First-principles data

PET-OMAD-S (machine-learned potential) run on Pb2ZrNbO6 (P4/mmm), +1% uniaxial strain along [001] finished: volume per atom = 13.8 Å3/atom
PET-OMat-S (machine-learned potential) run on TaV5N6 (P-6m2) finished: C44 = 209.3 GPa
EAM (force field) run on CoAg3 (P-6m2, no. 187), (0001) biaxial strain, ε = +2% finished: volume per atom = 16.0 Å3/atom
r²SCAN run on CoNiCuAl3 (Amm2, no. 38) finished: cell length a = 2.846 Å, unit-cell parameter b = 4.083 Å, unit-cell edge length c = 12.31 Å, density ρ = 6.087 g/cm³, ⟨d_NN⟩ = 2.464 Å, shortest bond length from Ni to its first coordination sphere = 2.456 Å